| Formula | Space group | System | Functional | Remark | E_f [eV per atom] |
|---|---|---|---|---|---|
| SSeW | P3̄m1 | free-standing 2D crystal, 1L | DFT-PBE | doubtful: it includes the strain energy of another functional's geometry | -0.69 |
| Cd₂MgO₁₂Sn₄Zn | R3 | - | DFT-PBE | - | -1.60 |
| C₇Si₆Ti | R3m | - | SevenNet-0+D3(BJ) (machine-learned potential) | - | -0.31 |
| HfS₂Se₂Sn | P2/m | - | PBE+D3(BJ) | - | -0.91 |